Calculated properties

Calculations on CoNiZnSn (P4mm, #99) (biaxially strained by +2.4% in the (001) plane) with PBEsol yield a total magnetic moment per atom of 0.1 Bohr magnetons per atom. With LDA, we obtain for BN (Fmm2) (-2.4% uniaxial strain along [100]) a harmonic mean of the directional hole effective masses of 0.880 m_0, an energy difference ΔE with respect to the unstrained lattice of 14.03 meV atom⁻¹ and a tension-positive uniaxial stress of -21.41 GPa. Calculations on W3O8 (Cmmm, #65) (biaxially strained by -0.75% in the (001) plane) with CHGNet 0.3.0 (machine-learned potential) yield an energy difference ΔE with respect to the unstrained lattice of 2.471 meV atom⁻¹ and a mean in-plane stress (negative in compression) of -4.539 GPa. Calculations on SnBi2S6 (R3, #146) with PBE+D3(BJ) yield an electronic density of states near the Fermi level (within about 0.2 eV) of 0.472 states/eV per atom. With PBEsol, we obtain for Ba3SnTi2O9 (P4/mmm, #123) an atomic volume of 13 Å^3/atom. With PBE+U, we obtain for BaFe2O4 (Cm) a formation energy from the elements of -2.2 eV atom⁻¹. With PBE, we obtain for o-hafnia (Pca2_1, #29) (+1.5% [100]/[010] shear strain) an electron band mass of 1.94 m_0. Calculations on In2Ge2O7 (Fd-3m) (+1.2% biaxial strain in the (001) plane) with PBEsol yield an energy difference ΔE with respect to the unstrained lattice of 3.687 meV atom⁻¹ and a mean in-plane stress (negative in compression) of 4.949 GPa. With PET-MAD-S 1.6 (machine-learned potential), we obtain for Zn2Cd2SeTe3 (R3m, #160) an atomic volume of 30 Å^3/atom. Calculations on MnCoB (Fmmm) with revPBE yield an electronic density of states near the Fermi level (within about 0.2 eV) of 0.800 states/eV per atom, a spin polarization ratio near the Fermi energy of 3.16 % and a largest atomic spin magnetic moment of 1.307 μB. With PBEsol, we obtain for a nanosheet of gallium(II) sulfide (GaS) a calculated Eg^dir of 2.738 eV. Calculations on Sn2Ge7Si (R3m, #160) with MACE-MPA-0 (machine-learned potential) yield a C44 of 23.70 GPa, a Poisson's ratio from the Hill-averaged bulk and shear moduli of 0.301, a calculated Vickers hardness (empirical relation) of 4.371 GPa, a polycrystalline longitudinal elastic wave velocity vl of 4.475 km/s, a vt (polycrystal) of 2.386 km/s and a Debye temperature derived from elastic moduli of 270.4 K.